DFT results

formula & symmetry & case & functional & remark & result \\
\hline
monoclinic hafnium oxide & - & C substituting for O, on the O site with 3 Hf neighbours at a mean 2.08 Å, net spin 1 μB at charge +3 and 0 μB at charge +2 & HISS + one-dimensional multiphonon theory with HSE06 coupling & it has rearranged away from the named sites; one charge is never the lowest (negative U); the spin is unsure; other routes probably dominate; such values missed their lab check badly, and real capture can be far faster & direct multiphonon capture cross-section at 300 K (electron capture at charge +3) 1.6e-20 cm² \\
third intermediate in the aqueous cleavage of the Si-O bond of SiF2-O in the ring SiF2O(SiH2O)3 (a cluster model of SiO2) by HF2⁻ & - & 3 further explicit waters, etchant at 1 mol/L, associative path; at this point: adduct & ωB97M-V/SMD//B3LYP-D4 & - & Si-O Wiberg bond order (bond to the leaving group) 0.35; intrinsic atomic orbital charge on the central Si 1.97 e; intrinsic atomic orbital charge on the leaving O -0.85 e \\
the gas-phase dissociative electron attachment e⁻ + MoF5(SMe) → MoF5 + SMe⁻ & - & - & PBE0-D3(BJ)//ωB97X-D3(BJ) & not checked against measurements & thermochemical threshold energy at 0 K -0.37 eV \\
ZnO (zinc oxide) & P6₃mc, No. 186 & Hg substituting for Zn at the I1 intrinsic stacking fault on (0001), charge 0 & PBEsol on r2SCAN geometries & not checked against measurements & segregation energy (on the site nearest the fault plane, negative if bound) -0.031 eV \\
Al-substituted m-phase HfO₂ (P21/c) with an Al cation fraction of 18.8% and a compensating O-vacancy fraction of 4.69% & - & stress-free, one quasi-random Hf26Al6O61 cell & r²SCAN & not checked against measurements & mean optical permittivity 4.24 \\
bixbyite In2O3 & Ia-3 & Ni on In's site, charge -1, spin 1, on the In site with 6 O at a mean 2.18 Å, about S6 symmetry, nucleus: In with 6 O at 2.11 to 2.25 Å, 3.81 Å from the atom with the most spin, mean of 6 alike & r2SCAN on HSE06 geometries & - & quadrupole coupling eQVzz/h of ¹¹⁵In 129 MHz; net spin on the atom (in its Voronoi cell) 0.002 electrons \\
appearance of I⁺ from gaseous CF₂I under electron impact (co-products: CF₂ + 2 e⁻) & - & - & PBE0-D3(BJ)//ωB97X-D3(BJ) & not checked against measurements & thermochemical threshold energy at 0 K 11.46 eV \\
bis(N,N'-diisopropylacetamidinato)magnesium adsorbed on α-cristobalite SiO2(101) with 4.9 single silanols per nm² & - & coverage 0.61 per nm², intact & RPBE-D3//r2SCAN+rVV10 & the same calculation in r2SCAN+rVV10 missed its lab check; at best metastable, as a reacted form is lower in r2SCAN+rVV10 & adsorption energy (negative if bound) -1.41 eV \\
adsorbed Cu monomer on compressively strained Ni(111) (1.5%, biaxial) & - & - & RPBE & - & distance to the nearest Ni atom (at the easiest hop's saddle) 2.35 Å; height above the clean surface's outermost atom (at the easiest hop's saddle) 1.92 Å; Bader charge (at the easiest hop's saddle) 0.09 e; magnitude of its Hirshfeld spin moment (at the easiest hop's saddle) 0.04 μB \\
aqueous oxidation of the Ge-Si bond of GeH-Si at a corner of a ten-atom cage cut from silicon and capped with H, as on a (111) face, with Si elsewhere (a cluster model of SiGe) by peracetic acid & - & 3 further explicit waters, etchant at 1 mol/L, multistep oxidation & r2SCAN-D4/SMD//B3LYP-D4 & this method missed its lab check; ωB97M-V's barriers for Ge and SiGe are far above those from measured etch rates & Gibbs energy barrier at 25 °C (largest rise from the reactants or any minimum reached first) 83.1 kJ/mol; log10 of the Eyring rate per bond in s⁻¹ (25 °C, 1 mol/L of etchant) -1.8 \\
CH₃N(CH₂)CH₃(ads) → N(CH₃)₂(ads) + CH₂(ads) on Al-terminated theta-CuAl₂(001) & - & - & optB88-vdW//rev-vdW-DF2 & the same calculation in rev-vdW-DF2 missed its lab check & activation barrier from the adsorbed reactant 1.03 eV \\
gaseous BBr3(PMe3)⁺ & - & doublet, cation of: tribromo(trimethylphosphine)boron & ωB97X-D3(BJ) & - & shortest B-Br distance (center to ligand) 1.921 Å; longest B-Br distance (center to ligand) 2.034 Å; B-P distance 1.934 Å; smallest Br-B-Br angle 86 degrees; largest Br-B-Br angle 117 degrees; smallest Br-B-P angle 111 degrees \\
Co/Si-terminated CoSi₂(110) with one Si atom 1.9 Å below the surface replaced by Mo & - & - & rev-vdW-DF2 & - & height of Mo above the clean surface's top atoms -1.80 Å; displacement of Mo from the lattice site 0.07 Å; distance from Mo to the nearest Co 2.30 Å; distance from Mo to the nearest Si 2.69 Å; Bader charge of Mo 0.69 e; largest displacement of a host atom 0.14 Å \\
amorphous In-Zn oxide (In:Zn = 1:3) & - & O atom (bonded to 2 In and 2 Zn; 3.42 Å from the defect) at an O vacancy holding one H (charge -1; as H on metal; the missing O was bonded to 1 In and 3 Zn; nearest metals Zn at 1.5 Å, Zn at 2.0 Å, Zn at 2.1 Å, In at 2.1 Å and In at 3.5 Å) & r²SCAN & such values missed their lab check; a learned potential made the glass; it may ionize in a larger cell; metals trap two of the electrons, and in HSE06 such forms are almost never as stable as charge +1 & quadrupole coupling C_Q of ¹⁷O 1.56 MHz; field-gradient asymmetry η 0.85 \\
V₂N (divanadium nitride) & P-31m, No. 162 & vacancy-mediated Co diffusion, on V's site, paired with a vacancy of V & r²SCAN & not checked against measurements & solute-vacancy binding energy (positive if they attract) 0.40 eV \\
O vacancy in the near-interface region of amorphous HfO₂ on a single WS₂ layer & - & 3.2 Å into the amorphous HfO2 from interface 1, total charge +1, reaction: H in the O vacancy → the vacancy + H on a nearby anion & HSE06+D3(BJ) & one path at one site in one model; the products have a lower arrangement; not checked against measurements & reverse barrier 0.47 eV; reaction energy (final less initial state) 1.96 eV \\
Ge transport along the Σ9 (221) symmetric [1-10]-tilt grain boundary in face-centered cubic Al & - & - & RPBE & the same calculation in r2SCAN missed its lab check & energy of the substitutional Ge above the most stable state of Ge there 0.00 eV; energy of the pair of substitutional Ge and a vacancy on Al sites above the most stable state of Ge there 0.38 eV; energy of the Ge interstitial or interstitialcy above the most stable state of Ge there 0.45 eV \\
aqueous cleavage of the Si-H bond of Si(SiH3)(PH2)(OH)-H (a cluster model of silicon with phosphorus) by HF & - & 3 further explicit waters, etchant at 1 mol/L, associative path & ωB97M-V/SMD//B3LYP-D4 & this method missed its lab check & Gibbs energy barrier at 25 °C (largest rise from the reactants or any minimum reached first) 67.0 kJ/mol; log10 of the Eyring rate per bond in s⁻¹ (25 °C, 1 mol/L of etchant) 1.1; log10 of the second-order Eyring rate constant per bond in L mol⁻¹ s⁻¹ (25 °C, dilute limit) 1.1 \\
one Pt atom on free-standing monolayer h-BN with a single B vacancy, at 2% biaxial tension & - & - & rev-vdW-DF2 on r2SCAN+rVV10 geometries & the same calculation in r2SCAN+rVV10 missed its lab check & binding energy (at its deepest site, against the free atom, positive if bound) 7.29 eV; energy relative to the free atom (at the transition state for passing through) -6.20 eV; energy relative to an adatom on the pristine sheet (at its deepest site) -5.38 eV; energy relative to an adatom on the pristine sheet (at the transition state for passing through) -4.29 eV \\
Cu (copper) & Fm-3m, No. 225 & Cu-site As at the (111) ESF & r²SCAN & this method missed its lab check & change in the fault energy per 1% of sites (estimated for a dilute random solution) -13.2 mJ/m² \\
otherwise clean Si(001)-(2×1) with rebonded SB step edges & - & reaction H* + H* → H2(g) (recombinative desorption) at the two atoms of the upper terrace's last dimer (Si-H and Ge-H), 4.73 nm² cell & r2SCAN+rVV10 & the steps were kept buckled, though a level form with spins is lower in some methods & zero-point correction to the activation barrier -0.10 eV \\
the gas-phase dissociative electron attachment e⁻ + InCl2(NEtMe) → InCl(NEtMe) + Cl⁻ & - & - & B2GP-PLYP-D3(BJ)//ωB97X-D3(BJ) & not checked against measurements & thermochemical threshold energy at 0 K 0.12 eV \\
gas-phase reaction Pd(PF3)2 → Pd(PF3) + PF3 & - & - & CCSD(T)//PBE0-D3(BJ) & not checked against measurements & bond dissociation enthalpy at 298 K 122.4 kJ/mol \\
amorphous In-Ga-O with In:Ga = 1:5 & - & Ga atom (neighbours O at 1.84, 1.85, 1.86 and 1.89 Å; nearest metal Ga at 3.28 Å; 3.02 Å from the defect) at interstitial H (charge 0; as unbonded H; nearest metals Ga at 2.2 Å, Ga at 2.9 Å, Ga at 3.0 Å, Ga at 3.1 Å and Ga at 3.1 Å) & HSE06 on r2SCAN geometries & a learned potential made the glass; this method's Ga and In couplings were 30 to 70% too small in two measured radicals; the isotropic part lacks core polarization; this form is never the stable one in HSE06 & isotropic ⁶⁹Ga hyperfine coupling -12.0 MHz; principal ⁶⁹Ga hyperfine value (smallest in size) -11.3 MHz; principal ⁶⁹Ga hyperfine value (middle in size) -12.3 MHz; principal ⁶⁹Ga hyperfine value (largest in size) -12.4 MHz \\
amorphous MoO3 with 4.1 OH per nm² (a model of molybdenum's native oxide) & - & reaction Hf(OiPr)4 → Hf(OiPr)3* + OiPr* (Hf(OiPr)4 = tetraisopropoxohafnium), 1.46 nm² cell, gas at 10 Pa & transition-state theory on r2SCAN+rVV10 & this method missed its lab check on sticking probabilities; crowded by its periodic images; from a constrained structure, not a true saddle; includes a rearrangement of the surface; one patch of a glass that a learned potential made; the product can fall back, so it assumes a further step that takes 1 s; with estimated vibrations & log10 of the net rate per site in s⁻¹, ignoring competing reactions (150 °C) 1.1; log10 of the net rate per site in s⁻¹, ignoring competing reactions (250 °C) 0.7; log10 of the net rate per site in s⁻¹, ignoring competing reactions (350 °C) -1.7; log10 of the net rate per site in s⁻¹, ignoring competing reactions (450 °C) -3.9 \\
abstraction reaction MoO₂Cl₂ + CH₃ → MoO₂Cl + CH₃Cl in the gas phase & - & - & ωB97M-V//ωB97X-D3(BJ) & this method missed its lab check on activation energies & activation enthalpy at 298 K (from separated reactants, doublet path) 60.9 kJ/mol \\
polar orthorhombic (Pca21) Hf₀.₅Zr₀.₅O₂ with Si on 6.25% of the cation sites & - & clamped to the polar phase's (111) plane at 0% biaxial strain, in its own lowest orientation, one quasi-random Hf15Zr15Si2O64 cell & HSE06 on r2SCAN+rVV10 geometries & not checked against measurements & energy relative to the polar Pca21 film 0.0 meV per formula unit \\
isolated neutral Y–Os diatomic system & - & lowest electronic state found, head-on collision, by centre-of-mass energy & scalar-relativistic MP2 & not checked against measurements; lacks spin-orbit coupling, which matters here; far from CCSD(T), as second order isn't enough & distance of closest approach (at 1 eV) 1.666 Å; distance of closest approach (at 3 eV) 1.629 Å; distance of closest approach (at 10 eV) 1.530 Å \\
step in which adsorbed CH₃CCH₂ and adsorbed O react to give adsorbed CH₃CCH and adsorbed OH on W(110) & - & - & harmonic transition-state theory on r2SCAN+rVV10//rev-vdW-DF2 & the same calculation in rev-vdW-DF2 missed its lab check on barriers; a lower path, on which other bonds change too, may exist & log10 of the forward rate constant in s⁻¹ (200 °C, per site at unit coverages) -1.1; log10 of the forward rate constant in s⁻¹ (300 °C, per site at unit coverages) 1.4; log10 of the forward rate constant in s⁻¹ (400 °C, per site at unit coverages) 3.2; log10 of the backward rate constant in s⁻¹ (300 °C, per site at unit coverages) 0.1 \\
a Ga dangling bond (backed by three N) near the interface of SiO2 on the polar faces of Al0.25Ga0.75N & - & 0.6 Å into the Al0.25Ga0.75N from interface 1, the metal face, (0001), of Al0.25Ga0.75N against SiO2, total charge 0, reaction: Ga• + HF → Ga-F + H & RPBE & one path at one site in one model; the released atom ends up bonded, not free; an end point may not be fully relaxed; the path dips below its end; not checked against measurements & reaction energy (final less initial state) -0.88 eV \\
a-InGaZnO (In:Ga:Zn = 1:3:2) & - & O atom (bonded to 1 In and 3 Zn; 3.55 Å from the defect) at an O vacancy holding two H (charge +2; as one H on metal and a hydroxyl; the missing O was bonded to 2 In and 1 Ga; nearest metals Ga at 1.9 Å, In at 2.1 Å, In at 2.2 Å, Ga at 3.2 Å and Ga at 3.2 Å) & r²SCAN & not checked against measurements; a learned potential made the glass; without the cell's charged background, about 0.2 eV higher per unit of positive charge; with the core hole its sign may differ & initial-state O 1s binding-energy shift (relative to its element's mean in the defect-free film) 0.04 eV; initial-state O 1s binding-energy shift (relative to the same atom without the defect) 0.27 eV \\
wurtzite gallium nitride & P6₃mc, No. 186 & Sb substituting for N, charge +1, spin 1/2, about C1 symmetry, nucleus: Ga with 4 N at 1.92 to 1.95 Å, 4.98 Å from the atom with the most spin & HSE06 & - & quadrupole coupling eQVzz/h of ⁶⁹Ga -8.75 MHz; field-gradient asymmetry η 0.44; net spin on the atom (in its Voronoi cell) 0.006 electrons; net s spin on the atom (in its PAW sphere) 0.001 electrons; net p spin on the atom (in its PAW sphere) 0.004 electrons; net d spin on the atom (in its PAW sphere) 0.002 electrons \\